Calculated properties

With r2SCAN + T-matrix and Boltzmann transport, we obtain for the Li_i defect in 3C-CSi (F-43m) (charge state +1, free-carrier scattering neglected) (remark: this method missed its lab check on dopants that give free carriers; the defect's scattering is probably a little low; may not be converged in the phonon mesh) a lattice thermal conductivity at 300 K for a defect concentration of 1 × 10¹⁷ cm⁻³ of 505 W m⁻¹ K⁻¹, a phonon thermal conductivity at 300 K and a defect density of 1 × 10¹⁸ cm⁻³ of 503 W m⁻¹ K⁻¹, a lattice thermal conductivity at 300 K for a defect concentration of 1 × 10¹⁹ cm⁻³ of 487 W m⁻¹ K⁻¹, a κph (T = 300 K, N_def = 1 × 10²⁰ cm⁻³) of 395 W m⁻¹ K⁻¹ and a phonon thermal conductivity at 300 K and a defect density of 1 × 10²¹ cm⁻³ of 231 W m⁻¹ K⁻¹.